Al5As4Sb (I-4m2) by PBEsol (remark: doubtful) → low-frequency dielectric constant 12.1
AuGaSe2O8 (C2/m) by r2SCAN → low-frequency dielectric constant 6.5
BaSr5O2S4 (Cm) by PBEsol → low-frequency dielectric constant 17.8
rhombohedral NaAgPbSnCl₆ (R3) by PBEsol → low-frequency dielectric constant 20.8
Cs2NaLiTe2 (P-4m2) by PBEsol → low-frequency dielectric constant 9.6
KTaO3 (Pm-3m) by r2SCAN+D3(BJ) → low-frequency dielectric constant 529.0 [lab value: static permittivity 242 (cubic perovskite, 298 K)]
monoclinic SrV₂O₆ (strontium metavanadate) (C2/m), (010) in-plane biaxial strain of +2.4%, no out-of-plane cell relaxation by r2SCAN+D3(BJ) → low-frequency dielectric constant 19.6
tetragonal BaO2 (I4/mmm), +1.5% uniaxial strain along [001], other dimensions held by r2SCAN → low-frequency dielectric constant 14.6 [lab value: unstrained BaO2 (C11, I4/mmm): static permittivity 10.7 (at 2 MHz)]
tetragonal MgK₂ZnH₂F₄ (I4/mmm) by PBEsol → low-frequency dielectric constant 11.0
rhombohedral Na₂Li₂BaP₂ (R3̄m) by PBEsol (remark: doubtful) → low-frequency dielectric constant 18.3
orthorhombic Al₃P₂As (Imm2) by LDA → low-frequency dielectric constant 10.8
monoclinic SrRuCdH₆ (Cm) by r2SCAN → low-frequency dielectric constant 14.2